Calculations on Nb$_{2}$CuSi$_{2}$ in Immm with r2SCAN meta-GGA yield a formation energy of -0.55 eV per atom. Calculations on ZrZnInAl in Pmmm with r2SCAN meta-GGA yield a formation energy of -0.41 eV per atom.